Simulation summary

[DFT-PBEsol] BaP2HfO6 (space group R-3m, No. 166), on the lattice of BaB2HfO6 (remark: doubtful: a control may not isolate what it is meant to, or may not be quite as described): calculated electronic band gap = 3.24 eV
[DFT (r2SCAN)] LaSn2BiO6 (space group R-3, No. 148), +0.5% uniaxial strain along [11-20]: atomic volume = 16.7 Å3/atom
[DFT-PBEsol] La4AgS7 (space group C2/m, No. 12), +1.2% biaxial strain in the (010) plane: atomic volume = 24.4 Å3/atom
[revTPSS] Mo4Ru2NiAl9 (space group P4mm, No. 99) (remark: doubtful: it includes the strain energy of another functional's geometry): formation energy from the elements = -0.20 eV per atom
[SCAN] Hf4MoSe8Te2 (space group P3m1, No. 156): electronic density of states near the Fermi level (within about 0.4 eV) = 0.330 states/eV per atom
[DFT-PBEsol] ordered Mg0.5Zn0.5SnAs2 (space group Aem2, No. 39): energy difference ΔE with respect to the I-4 ordered configuration = 21.13 meV atom⁻¹
[vdW-DF] ordered Hf0.25Zr0.75P (space group P3m1, No. 156) (remark: doubtful: it includes the strain energy of another functional's geometry): energy difference ΔE with respect to the P-3m1 ordered configuration = -1.283 meV atom⁻¹
[MACE-MPA-0 (machine-learned potential)] YSc2In2N5 (space group C2/m, No. 12): polycrystalline shear modulus in the Voigt-Reuss-Hill approximation = 104.8 GPa, VRH Young's modulus = 260.3 GPa, highest zone-center phonon frequency of the computed cell = 565.2 cm-1, energy difference ΔE with respect to the Imm2 ordered configuration = -4.890 meV atom⁻¹, Poisson's ratio (Voigt–Reuss–Hill average) = 0.242, aggregate compressional wave velocity VP = 7.024 km s⁻¹
[DFT (LDA)] Zr3Rh (space group Pm-3n, No. 223), on the lattice of Nb3Rh: electronic density of states near the Fermi level (within about 0.2 eV) = 0.941 states/eV per atom
[DFT-PBEsol] MoFe2B4 (space group Immm, No. 71): net magnetization = 0.20 μB per atom
[PET-OMAD-S (machine-learned potential)] ordered Mg0.25Cd0.75Te0.25Se0.75 (space group Cm, No. 8): formation energy from the elements = -0.65 eV per atom
[DFT (r2SCAN)] Ag2CdSnSe4 (space group Fmm2): unit cell dimension a = 8.502 angstrom, length of lattice vector b = 8.502 angstrom, c-axis length = 12.41 angstrom, ρ_calc = 5.648 g/cm³, mean nearest-neighbour (NN) spacing = 2.598 angstrom; vs experiment: Ag2CdSnSe4 (orthorhombic, Cmc21): density 5.821 g/cm³ (calculated from X-ray cell)
[HSE12] Ti2TaMoC3 (space group P1, No. 1) (remark: doubtful: it includes the strain energy of another functional's geometry): relative energy vs. the P-1 ordering with 80% heteroatomic pairs = -13.13 meV atom⁻¹
[DFT (r2SCAN)] Ti4BC (space group Imma, No. 74), at 16 GPa: maximum first-shell bond length around titanium = 2.124 angstrom, ΔV/V0 = -9.656 %
[PET-MAD-S 1.6 (machine-learned potential)] InScSe2 (space group C2/m, No. 12): bulk modulus B = 38 GPa
[MS2] Zr2GeC MAX phase (space group P63/mmc, No. 194), +2.25% biaxial strain in the (0001) plane: electronic density of states near the Fermi level (within about 0.2 eV) = 0.390 states/eV per atom
[DFT (r2SCAN)] CaAuCdGe2 (space group I-4m2, No. 119): calculated electronic band gap = 0.00 eV
[r2SCAN+rVV10] SrYAgSe3 (space group Cmcm, No. 63), +1% biaxial strain in the (100) plane: calculated electronic band gap = 1.73 eV
[DFT (r2SCAN)] Zr6SiAs2 (space group P-62m): formation energy from the elements = -0.99 eV per atom
[DFT-PBEsol] In3Ga4NAs6 (space group Cm, No. 8): atomic volume = 22.9 Å3/atom
[LDA+U] KLuTe4 (space group P4/nbm, No. 125) (remark: without LO-TO splitting): top zone-centre optical mode = 168 cm-1
[hybrid DFT (HSE06)] InCr4NiSe8 (space group F-43m, No. 216), +2.25% uniaxial strain along [001] (remark: doubtful): net magnetization = 0.78 μB per atom
[DFT-PBEsol] NaCuMnSe2 (space group Cm, No. 8), +1.6% biaxial strain in the (001) plane, other dimensions held: largest on-site spin moment = 3.858 μB, strain energy per atom = 3.511 meV atom⁻¹, average in-plane stress (tensile positive) = 1.781 GPa
[OFR2] LaOs2Cd2C (space group P4/mmm, No. 123): atomic volume = 17.8 Å3/atom